{"formula": "KNb4O5F", "sg": "P4/mmm", "case": "start: PBEsol", "xc": "G0W0 from PBEsol", "quasiparticle residue ZF at the Fermi surface in G₀W₀ starting from PBEsol": 0.64, "G0W0 band narrowing at the Fermi level (PBEsol starting point) [%]": -8, "PBEsol+G0W0 occupied QP bandwidth [eV]": 8.83}
{"formula": "Ti2NbO6", "sg": "P4_2/mnm", "case": "start: PBEsol", "xc": "G0W0 from PBEsol", "quasiparticle residue ZF at the Fermi surface in G₀W₀ starting from PBEsol": 0.549, "G0W0 band narrowing at the Fermi level (PBEsol starting point) [%]": 6, "PBEsol+G0W0 occupied QP bandwidth [eV]": 0.24}
{"formula": "In4SbS8", "sg": "Cm", "case": "start: PBEsol", "xc": "G0W0 from PBEsol", "quasiparticle residue ZF at the Fermi surface in G₀W₀ starting from PBEsol": 0.65, "G0W0 band narrowing at the Fermi level (PBEsol starting point) [%]": -38, "PBEsol+G0W0 occupied QP bandwidth [eV]": 6.94}
{"formula": "TlHfSe2", "sg": "P-3m1", "case": "start: PBEsol", "xc": "G0W0 from PBEsol", "quasiparticle residue ZF at the Fermi surface in G₀W₀ starting from PBEsol": 0.708, "G0W0 band narrowing at the Fermi level (PBEsol starting point) [%]": -3, "PBEsol+G0W0 occupied QP bandwidth [eV]": 8.71}
{"formula": "monoclinic TaS3", "sg": "P21/m", "case": "start: PBEsol", "xc": "G0W0 from PBEsol", "quasiparticle residue ZF at the Fermi surface in G₀W₀ starting from PBEsol": 0.662, "G0W0 band narrowing at the Fermi level (PBEsol starting point) [%]": -22, "PBEsol+G0W0 occupied QP bandwidth [eV]": 7.89}
{"formula": "CaNbO3", "sg": "Pnma", "case": "start: PBEsol", "xc": "G0W0 from PBEsol", "quasiparticle residue ZF at the Fermi surface in G₀W₀ starting from PBEsol": 0.605, "G0W0 band narrowing at the Fermi level (PBEsol starting point) [%]": 8, "PBEsol+G0W0 occupied QP bandwidth [eV]": 0.93}